Ta5Nb5W2 in C2/m, V substituting for Ta (next to 6 Nb, 6 Ta and 2 W), 1 in 15 | r2SCAN | near-Fermi-level density of states (DOS, window half-width ≈ 0.4 eV): 1.112 states/eV per atom
Sr5CaO6 in C2/m | r2SCAN | E_form: -3.0 eV atom⁻¹
CuHg2AlTe4 in Pmn21 | r2SCAN | E_form: -0.3 eV atom⁻¹
ordered Mg1.5Cd0.5Hf2Pt3 in Pm | HSE06 | calculated energy band gap: 0.0 eV
CoNi2InSb in P-6m2, substitutional cadmium impurity at the indium site, 1 in 6 | HSE06 (remark: doubtful: it includes the strain energy of another functional's geometry) | ΔE_sub: 0.8 eV
Mg4AgCu in I422, (100) slab, 16.2 Å film | r²SCAN+rVV10 | surface energy γ: 1.2 J m-2
Y3Sc2 in R-3m, neutral Sc vacancy, 35-atom cell, Y-rich | PBEsol | formation energy: 1.8 eV
ordered PbS0.25Se0.5Te0.25 in P4/mmm, (110) slab, 9.2 Å film | HISS+SOC | VBM depth below vacuum: 4.7 eV
MgAg2TiSe4 in I-4, (100) surface, 11.8 Å film | HSE06 | calculated lowest direct bandgap: 2.304 eV
Bi2Pd in Fm-3m, neutral palladium vacancy, 24-atom cell, Pd-rich | MS-B86bl (remark: doubtful: it includes the strain energy of another functional's geometry) | formation energy: 1.3 eV
Y2PtTe in R-3m | PET-MAD-S 1.6 (machine-learned potential) (remark: without LO-TO splitting) | top zone-centre optical mode: 187 cm⁻¹
Ta2W3 in P4/mmm, (001) slab, 8.0 Å film | r2SCAN | surface energy γ: 4.6 J m-2